First-principles data

monocalcium aluminate (P2<sub>1</sub>/m, monoclinic) by r2SCAN+rVV10 -> theoretical electronic band gap 5.65 eV